Calculations on Hg2Tl7 [P-3m1] with r²SCAN yield an ε<sub>2</sub>^inter(0.5 eV) of 121, an ε<sub>2</sub>^inter(0.75 eV) of 68, an ε<sub>2</sub>^inter(1 eV) of 48, an ε<sub>2</sub>^inter(1.25 eV) of 39, an ε<sub>2</sub>^inter(1.5 eV) of 26 and an ε<sub>2</sub>^inter(2 eV) of 14. Calculations on WAlSi [P3212] with r²SCAN yield a partial DOS of W 5d states at E<sub>F</sub> per eV and W atom of 1.11, a partial DOS of Al 3p states at E<sub>F</sub> per eV and Al atom of 0.15 and a partial DOS of Si 3p states at E<sub>F</sub> per eV and Si atom of 0.10.